[vdW-DF-cx] Ba2Cu (R3m): magnetization M = 0.00 Bohr magnetons per atom
[optB86b-vdW] CsLiO (Pnma): magnetization M = 0.00 Bohr magnetons per atom
[HSE06 hybrid DFT] ZrGe7O16 (I-4): magnetization M = 0.00 Bohr magnetons per atom
[HSE06 hybrid DFT] Hf2CN (R-3m): magnetization M = 0.00 Bohr magnetons per atom
[r2SCAN+rVV10] Cs7SbTe2 (P21/m): magnetization M = 0.00 Bohr magnetons per atom
[r2SCAN meta-GGA] Ti6Al2O (Fm-3m): magnetization M = 0.00 Bohr magnetons per atom
[r2SCAN+rVV10] CuPS3 (P42/mnm): magnetization M = 0.00 Bohr magnetons per atom
[r2SCAN meta-GGA] GaNa3SiO5 (Pna21): magnetization M = 0.00 Bohr magnetons per atom
[r2SCAN+rVV10] Al5GaZn3Se10S2 (C2): magnetization M = 0.00 Bohr magnetons per atom
[r2SCAN+rVV10] Ca2Cs2SbAs (Pmma): magnetization M = 0.00 Bohr magnetons per atom
[r2SCAN meta-GGA] Y2IrGe2 (C2/m): magnetization M = 0.00 Bohr magnetons per atom
[r2SCAN+rVV10] IrBa3O6 (P21/c): magnetization M = 0.00 Bohr magnetons per atom